DFT results

Sc2NiAl in P4/mmm, no. 123, at the lattice parameters of Sc2NiIn
functional: r2SCAN
mean distance to the nearest neighbour: 2.848 Å
mean distance from the Al site to its 12 nearest neighbours: 3.128 Å

Sc2HfO2 in Immm, no. 71, at the lattice parameters of Sc2HfN2
functional: r2SCAN
mean distance to the nearest neighbour: 2.243 Å
mean distance from the O site to its 6 nearest neighbours: 2.250 Å

Y6WO12 in R-3, no. 148, +3% biaxial strain in (11-20), no Poisson relaxation
functional: r2SCAN
mean distance to the nearest neighbour: 2.120 Å
shortest distance from O to its first shell of neighbours: 1.940 Å
longest distance from O to its first shell of neighbours: 2.337 Å

In2AlGaP2Sb2 in Cm, no. 8, -2.4% biaxial strain in (010), no Poisson relaxation
functional: HSE06
mean distance to the nearest neighbour: 2.465 Å
shortest distance from Sb to its first shell of neighbours: 2.595 Å
longest distance from Sb to its first shell of neighbours: 2.776 Å

RuAl in P213, on the lattice of PtAl
functional: r2SCAN
mean distance to the nearest neighbour: 2.482 Å
mean distance from the Ru site to its 7 nearest neighbours: 2.617 Å

ZrWGeSi3 in P4mm, no. 99, at the lattice parameters of TaWGeSi3
functional: r2SCAN
mean distance to the nearest neighbour: 2.578 Å
mean distance from the Zr site to its 10 nearest neighbours: 2.747 Å

SrAs2O6 in P-31m, no. 162, at the lattice parameters of HgAs2O6
functional: PBEsol
mean distance to the nearest neighbour: 1.904 Å
mean distance from the Sr site to its 6 nearest neighbours: 2.403 Å

Lu3SnC in Pm-3m, no. 221, at the lattice parameters of Sc3SnC
functional: r2SCAN
mean distance to the nearest neighbour: 2.449 Å
mean distance from the Lu site to its 2 nearest neighbours: 2.261 Å

In5P4Sb in I-4m2, -3% biaxial strain in the (001) plane, other dimensions held
functional: r2SCAN
mean distance to the nearest neighbour: 2.543 Å
shortest distance from Sb to its first shell of neighbours: 2.719 Å
longest distance from Sb to its first shell of neighbours: 2.719 Å

ScSbSe3 in P2_1/m, no. 11, [100] axis strained by +2%, remaining dimensions unchanged
functional: r2SCAN+D3(BJ)
mean distance to the nearest neighbour: 2.678 Å
shortest distance from Sc to its first shell of neighbours: 2.699 Å
longest distance from Sc to its first shell of neighbours: 2.846 Å

CuF3 in C2/m, no. 12, -2.4% biaxial strain in (001), no Poisson relaxation
functional: r2SCAN+D3(BJ)
mean distance to the nearest neighbour: 1.883 Å
shortest distance from Cu to its first shell of neighbours: 1.883 Å
longest distance from Cu to its first shell of neighbours: 1.884 Å

VRuPtAu in Pmmm, +3% biaxial strain in the (100) plane, other dimensions held
functional: r2SCAN
remark: doubtful
mean distance to the nearest neighbour: 2.758 Å
shortest distance from V to its first shell of neighbours: 2.758 Å
longest distance from V to its first shell of neighbours: 2.883 Å

Gd5AsSb4 in I4/mmm, no. 139, at the lattice parameters of Y5AsSb4
functional: PBEsol
mean distance to the nearest neighbour: 2.980 Å
mean distance from the Gd site to its 6 nearest neighbours: 3.027 Å

V2CuSi in P4/mmm, no. 123, at the lattice parameters of V2CuAl
functional: r2SCAN
mean distance to the nearest neighbour: 2.508 Å
mean distance from the Si site to its 12 nearest neighbours: 2.658 Å

Ca3Zn2Ga in P4/mmm, no. 123, +1% biaxial strain in (100), no Poisson relaxation
functional: r2SCAN
mean distance to the nearest neighbour: 3.178 Å
shortest distance from Ga to its first shell of neighbours: 3.183 Å
longest distance from Ga to its first shell of neighbours: 3.183 Å

Cs2K2OBr2 in I4/mmm, no. 139, at the lattice parameters of Cs2K2OI2
functional: HSE06
mean distance to the nearest neighbour: 2.995 Å
mean distance from the Br site to its 9 nearest neighbours: 3.839 Å

Sr3ZnO in Pm-3m, no. 221, at the lattice parameters of Ca3ZnO
functional: r2SCAN
mean distance to the nearest neighbour: 2.601 Å
mean distance from the Sr site to its 2 nearest neighbours: 2.402 Å

Hf2SnS3Se3 in P3m1, no. 156, +3% biaxial strain in (0001), no Poisson relaxation
functional: r2SCAN+D3(BJ)
mean distance to the nearest neighbour: 2.636 Å
shortest distance from S to its first shell of neighbours: 2.570 Å
longest distance from S to its first shell of neighbours: 2.614 Å

zinc-blende BeS in F-43m, -1.5% biaxial strain in the (111) plane, other dimensions held
functional: r2SCAN
mean distance to the nearest neighbour: 2.085 Å
shortest distance from S to its first shell of neighbours: 2.085 Å
longest distance from S to its first shell of neighbours: 2.101 Å

CoSi in Pnma, no. 62, +2.4% biaxial strain in (001), no Poisson relaxation
functional: r2SCAN
mean distance to the nearest neighbour: 2.299 Å
shortest distance from Co to its first shell of neighbours: 2.299 Å
longest distance from Co to its first shell of neighbours: 2.378 Å

CaZnOS in P6_3mc, no. 186, [11-20] axis strained by +1.5%, remaining dimensions unchanged
functional: r2SCAN
mean distance to the nearest neighbour: 2.111 Å
shortest distance from O to its first shell of neighbours: 1.901 Å
longest distance from O to its first shell of neighbours: 1.901 Å

SiGe in P-3m1, no. 164, +1.5% biaxial strain in (0001), no Poisson relaxation
functional: HSE06
mean distance to the nearest neighbour: 2.416 Å
shortest distance from Ge to its first shell of neighbours: 2.425 Å
longest distance from Ge to its first shell of neighbours: 2.446 Å

Hf3Mn2In in Cmmm, no. 65, at the lattice parameters of Hf3Ti2In
functional: r2SCAN
mean distance to the nearest neighbour: 2.992 Å
mean distance from the Mn site to its 12 nearest neighbours: 3.052 Å

Y3Ni2Au in P4/mmm, no. 123, at the lattice parameters of Y3Ni2Cu
functional: r2SCAN
mean distance to the nearest neighbour: 2.923 Å
mean distance from the Au site to its 8 nearest neighbours: 3.036 Å